DFT results

PET-OMAD-S (machine-learned potential) run on PtCuSb2 (space group P-3m1) finished: volume per atom = 19.9 A^3/atom
PBEsol run on CaMnAgGe2 (space group F222) finished: calculated band gap = 0.00 eV
r2SCAN run on NaSr2RbCl6 (space group R3) (remark: without LO-TO splitting) finished: top zone-centre optical mode = 235 cm^-1
r2SCAN run on C49-TiSi2, ε_biax = -2% in the (100) plane finished: near-Fermi-level density of states (DOS, window half-width ≈ 0.2 eV) = 0.248 states/eV per atom, strain energy per atom = 9.777 meV/atom, half-trace of the in-plane stress tensor (compression negative) = -5.717 GPa